NiCp adsorbed on Al-terminated Ni2Al3(10-11) was studied in rev-vdW-DF2, where its adsorbate net charge from Bader charge analysis equals -1.78 e, its ΔΦ_ads at an area of 1.21 nm² per adsorbate equals -0.26 eV and its highest-frequency harmonic mode of the adsorbate equals 3148 cm-1. WO2Cl2 on the Si-precovered (14.5 atoms nm⁻²), Si-terminated tetragonal WSi2(112) surface (in-plane cell area 1.24 nm²) was studied in rev-vdW-DF2 (remark: the surface itself rearranges; the search may have missed a lower arrangement of the layer), where its adsorbate net charge from Bader charge analysis equals -0.88 e, its ΔWF on adsorption equals 0.47 eV and its highest-frequency harmonic mode of the adsorbate equals 991 cm-1.